Calculated properties

When Si-terminated fluorite CoSi2(111) roughened by 0.5 monolayer of its own atoms on random lattice sites (147 Å² surface cell, as-cut distance 0.77 Å from the topmost layer to the (Co) layer beneath, average of 2 structures) is calculated with r2SCAN meta-GGA (remark: not checked against measurements; a lower electronic state was found but not used), the fraction of reflected electrons that keep their in-plane wavevector is 0.32 and the fraction of electrons reflected into another band is 0.56.
We ran optB88-vdW//r2SCAN+rVV10 on the reaction O-H* + Ru(EtCp)(dmpd) → O-Ru(EtCp)* + Hdmpd (Ru(EtCp)(dmpd) = (2,4-dimethylpentadienyl)(ethylcyclopentadienyl)ruthenium) at a full inhibitor layer of acetic acid (bound by AcOH + OH* → C2H3O2* + H2O; 3.4 per nm²) on amorphous SiO2 with 4.1 OH/nm² (simulation cell cross-section 1.45 nm²) (remark: not checked against measurements; from a constrained structure, not a true saddle; one patch of a glass that a learned potential made; the slab has a lower form) and found that its transition-state energy (relative to the separated reactants) is 0.67 eV and its shift of the transition-state energy by the inhibitor (inhibited less uninhibited surface, each at its best site) is 1.50 eV.
When 1-hexene adsorbed on amorphous HfO2 with 6.7 OH/nm² (simulation cell cross-section 1.19 nm²) is calculated with transition-state theory on optB88-vdW//r2SCAN+rVV10 (remark: not checked against measurements; one patch of a glass that a learned potential made), the Arrhenius activation energy of molecular desorption (250 °C) is 0.85 eV, the log10 of the rate constant of molecular desorption in s⁻¹ (150 °C) is 6.8, the log10 of the rate constant of molecular desorption in s⁻¹ (250 °C) is 8.7, the log10 of the rate constant of molecular desorption in s⁻¹ (350 °C) is 10.0 and the log10 of the rate constant of molecular desorption in s⁻¹ (450 °C) is 10.9.
We ran DFT (PBEsol) on P at the Σ5 symmetric tilt grain boundary on the (210) plane with [001] tilt axis in fcc Cu (one segregated atom for every 0.86 nm² of boundary) (remark: only its sign in r2SCAN was checked against measurements) and found that its Rice-Wang change in the work of separation per solute atom (negative if embrittling) (solute left where the cleavage finds it) is -0.50 eV.
We ran HSE06 on r2SCAN geometries on an O atom (bonded to 1 In, 1 Ga and 1 Zn; 3.16 Å from the defect) at an O vacancy holding one H (charge -1; as H on metal; the missing O was bonded to 2 In and 1 Zn; nearest metals In at 2.1 Å, In at 2.1 Å, Zn at 2.2 Å, Zn at 2.7 Å and Zn at 3.6 Å) in amorphous InGaZnO4 with a low mass density of 4.75 g cm⁻³ (remark: such values missed their lab check; a learned potential made the glass; metals trap two of the electrons, and in HSE06 such forms are almost never as stable as charge +1) and found that its quadrupole coupling C_Q of ¹⁷O is 5.52 MHz.
When a Zn atom (bonded to 4 O; 3.72 Å from the defect) at interstitial H (charge -1; as H on metal; nearest metals In at 1.8 Å, Zn at 1.9 Å, In at 2.3 Å, Ga at 2.5 Å and Zn at 3.4 Å) in amorphous indium gallium zinc oxide with an atomic ratio of In:Ga:Zn = 5:1:3 is calculated with HSE06 on r2SCAN geometries (remark: such values missed their lab check; a learned potential made the glass; usually not the lowest form at this charge), the quadrupole coupling C_Q of ⁶⁷Zn is 9.8 MHz.
When an O atom (bonded to 4 In; 2.45 Å from the defect) at interstitial H (charge -1; as H on metal; nearest metals In at 1.9 Å, In at 2.0 Å, In at 2.8 Å, In at 2.8 Å and In at 3.3 Å) in amorphous-phase In2O3 is calculated with r2SCAN meta-GGA (remark: such values missed their lab check; a learned potential made the glass; usually not the lowest form at this charge), the quadrupole coupling C_Q of ¹⁷O is -2.83 MHz and the field-gradient asymmetry η is 0.47.
We ran HSE06+rVV10 on r2SCAN+rVV10 geometries on single Fe adatom on a free-standing pristine GaS monolayer (remark: the same calculation in r2SCAN+rVV10 missed its lab check) and found that its binding energy (at its deepest site, against the free atom, positive if bound) is 1.76 eV and its energy relative to the free atom (at the transition state for passing through) is -0.25 eV.